Calculated properties

| Compound | Functional | Interface energy [J/m²] |
|---|---|---|
| Cr on top of BeTe (110) | r²SCAN | 1.89 |
| Y on top of AlSb (001) | r²SCAN | -2.09 |
| Ru on top of BeTe (110) | r²SCAN | 1.76 |
| Hf on CdSe(000-1) | r²SCAN | -0.727 |
| Mo on top of InGaP$_{2}$ (001) | r²SCAN | 0.654 |
| Zr$_{5}$Si$_{3}$ on top of GaAs (110) | r²SCAN | 0.0218 |
| Mg on BP(110) | r²SCAN | 0.963 |
| V on BeTe(001) | r²SCAN | 1.01 |